According to r2SCAN+D3(BJ), C4H6O4 in P21/c, monoclinic has a ΔH_f of -0.6 eV atom⁻¹.

According to SevenNet-l3i5 (machine-learned potential), PdIn2F5 in P4/mmm has a ΔH_f of -1.5 eV atom⁻¹.

According to r2SCAN, BeHg3S4 in I-42m, tetragonal (remark: doubtful) has a ΔH_f of -0.4 eV atom⁻¹.

According to PBEsol, BeCd4S5 in R3m, rhombohedral has a ΔH_f of -0.6 eV atom⁻¹.

According to r2SCAN+D3(BJ), C10F8 in P21/c has a ΔH_f of -0.9 eV atom⁻¹.

According to PBEsol, MnFe3Ni3 in R3m, rhombohedral (remark: doubtful) has a ΔH_f of 0.0 eV atom⁻¹.

At the HSE06 level, Mg2HfAu2Ga2 in R-3m, rhombohedral (remark: doubtful: it includes the strain energy of another functional's geometry) shows a ΔH_f of -0.4 eV atom⁻¹.

According to PBEsol, RhPtCuAl6 in P4mm, tetragonal has a ΔH_f of -0.4 eV atom⁻¹.

At the WC level, SbCr2AlO6 in R3 (remark: doubtful: it includes the strain energy of another functional's geometry) shows a ΔH_f of -2.1 eV atom⁻¹.

At the PET-MAD-S 1.6 (machine-learned potential) level, ZnPdAg3 in Cm, monoclinic shows a ΔH_f of -0.1 eV atom⁻¹.

According to HSE06, CuNi5Al2 in I4/mmm, tetragonal has a ΔH_f of -0.4 eV atom⁻¹.

At the HSE06+D3(BJ) level, WMo2TaSe8 in P3m1, trigonal shows a ΔH_f of -0.8 eV atom⁻¹.

At the PBEsol level, a 2D slab of plutonium trichloride (PuCl3) shows a ΔH_f of -2.0 eV atom⁻¹.

At the TM level, RbNaSc2S4 in P-6m2, hexagonal shows a ΔH_f of -1.9 eV atom⁻¹.

According to PBEsol, magnesium sesquicarbide (Mg2C3) in Pnnm, orthorhombic has a ΔH_f of 0.2 eV atom⁻¹. Measurements on Mg2C3 (Pnnm) find a formation enthalpy of 79.5 kJ/mol, or 0.165 eV/atom (298 K).

At the RPA@r2SCAN level, TeSe in P63/mmc, hexagonal (remark: doubtful: it includes the strain energy of another functional's geometry) shows a ΔH_f of 0.3 eV atom⁻¹.

According to r2SCAN, Ir4B in R-3m has a ΔH_f of 0.0 eV atom⁻¹.

According to PBEsol, V3Fe2Pt in P3m1, trigonal has a ΔH_f of 0.0 eV atom⁻¹.

At the N12 level, Ni4InSn2Sb in Pmm2, orthorhombic shows a ΔH_f of -0.3 eV atom⁻¹.

According to LDA, Y4Au3Sb in I4/mmm, tetragonal has a ΔH_f of -0.9 eV atom⁻¹.

According to MACE-MPA-0 (machine-learned potential), Ba2SnTiO6 in Fm-3m, cubic has a ΔH_f of -2.8 eV atom⁻¹.

According to HSE06, Sn8Pb in I4/mmm, tetragonal has a ΔH_f of 0.2 eV atom⁻¹.

At the MS2 level, Hf6Ga2Ge in P4/mmm (remark: doubtful: it includes the strain energy of another functional's geometry) shows a ΔH_f of 0.1 eV atom⁻¹.

At the r2SCAN level, Co2Cu7 in P-31m, trigonal shows a ΔH_f of 0.1 eV atom⁻¹.